DFT results

At the SevenNet-0 (machine-learned potential) level, Pt$_4$Ca$_5$ in C2/m shows a lowest zone-center optical phonon frequency (negative if imaginary) of 44.97 1/cm. According to HSE, ZnMgSiO$_4$ in Cm has a calculated E$_{gap}$ of 4.5 eV. According to MACE-MPA-0 (machine-learned potential), CoPt in P4/mmm (on the lattice of RuPt) has a lowest zone-center optical phonon frequency (negative if imaginary) of 116.0 1/cm. At the WC level, Ru$_4$VSc$_3$ in R$\bar{3}$m shows an average DOS within approximately ±0.2 eV of the Fermi level of 0.588 states/eV per atom.